Calculated properties

Fe9Co2Mn (P4/mmm, No. 123); PET-OMat-S (machine-learned potential); bulk modulus B_0: 36 GPa